{"formula": "alpha-cristobalite SiO2", "sg": "P41212", "xc": "DFT-PBEsol", "energy per atom referenced to the C2221 structure [meV atom⁻¹]": -0.48}